DFT results

LDA gives tetragonal YPS4 (space group I-4) a calculated energy band gap of 1.2 eV.
revTPSS predicts that orthorhombic Hf4CN2 (space group Cmme) has an average DOS within approximately ±0.4 eV of the Fermi level of 0.468 states/eV per atom.
r2SCAN predicts that tetragonal In2Ag (space group I4/mmm) (at 1.5 gigapascals) has an average DOS within approximately ±0.2 eV of the Fermi level of 0.403 states/eV per atom and a mean Fermi speed of 12.06 10⁵ m/s.
PBEsol predicts that L12 Co3Ta (space group Pm-3m) has an average DOS within approximately ±0.2 eV of the Fermi level of 0.990 states/eV per atom, a mean Fermi speed of 2.520 10⁵ m/s, a ħω_p (directional average) of 4.431 eV and a ⟨ρλ⟩ (orientational average) of 9.336 10⁻¹⁶ Ω m².